Computed values

YOs3B2 in P6/mmm was studied in BEEF-vdW, where its volume equals 14 Å³/atom.
Cs5CoSeO2 in P4/mmm was studied in DFT-PBEsol, where its ΔEf equals -1.1 eV per atom.